When SrLaRu₂Pb₂ (space group P4mm, #99) is calculated with DFT-r2SCAN (remark: doubtful: the average over energy may be far from the value at the Fermi level itself, and can even change the other way), the near-Fermi-level density of states (DOS, window half-width ≈ 0.2 eV) is 0.734 states/eV per atom.
When C₁₄H₁₀N₄O₄ (space group P-1, #2) (under 1.5 GPa) is calculated with OFR2, the calculated electronic band gap is 2.47 eV.